DFT results

Within DFT (r2SCAN), NdAg₈Zn₄ [I4/mmm] is found to have a formation energy per atom of -0.16 eV per atom.
Lu2CdS4 [Fd-3m] was studied in hybrid DFT (HSE06), where its formation energy per atom equals -1.85 eV per atom.
Tl₂Se₃ [C2/c] was studied in DFT (r2SCAN), where its formation energy per atom equals -0.26 eV per atom.
La₄HfN₅ [I4] was studied in DFT (r2SCAN), where its formation energy per atom equals -1.60 eV per atom.
KGe [I4₁/acd] was studied in DFT (r2SCAN), where its formation energy per atom equals -0.28 eV per atom.
Sc₄AsS₃ [Cmmm] was studied in DFT (r2SCAN), where its formation energy per atom equals -1.99 eV per atom.
Hf₆C [P3̄1m] was studied in DFT (r2SCAN), where its formation energy per atom equals -0.28 eV per atom.
Within DFT (r2SCAN), CaCuSi2 [Cmcm] is found to have a formation energy per atom of -0.43 eV per atom.